Within evGW@r2SCAN, Ga2AlPS3 (Cm) is found to have a computed minimum vertical band gap of 3.016 eV.